Computed values

* Rb₂AgAsS₄ in No. 2, (101̄) face, Ag termination above Rb₂S₂: r²SCAN+rVV10 filled surface-state position with respect to the VB maximum 0.28 eV, mean tensile surface stress (τ_11 + τ_22)/2 0.0 N/m
* CuMg₂V₂O₈ (copper magnesium vanadium oxide) in No. 14, (001) face, O (out of VO) termination above O, V (out of VO) and Mg: DFT-r2SCAN filled surface-state position with respect to the VB maximum 0.34 eV, empty surface state depth below E_C 0.24 eV, mean tensile surface stress (τ_11 + τ_22)/2 -0.1 N/m
* MgZnPtO₄ (magnesium zinc platinum oxide) in No. 74, (110) face, half a layer of Zn termination above 2 O: DFT-r2SCAN filled surface-state position with respect to the VB maximum 0.29 eV, empty surface state depth below E_C 0.64 eV, mean tensile surface stress (τ_11 + τ_22)/2 0.4 N/m
* K₄Na₂Si₆O₁₅ in No. 15, (100) face, half a layer of K termination above O: DFT-r2SCAN filled surface-state position with respect to the VB maximum 0.14 eV, mean tensile surface stress (τ_11 + τ_22)/2 -0.2 N/m